DFT results

optPBE-vdW run on Pd5Cu7 (C2/m), point defect Pt_Pd (next to 10 Cu and 2 Pd), 20% Pt finished: density of states within about 0.4 eV of the Fermi energy = 0.540 states/eV per atom
r2SCAN+SOC run on Ba3Sc2TaO9 (P-3m1), point defect v_Sc^{0}, 30-atom cell finished: density of states within about 0.4 eV of the Fermi energy = 0.863 states/eV per atom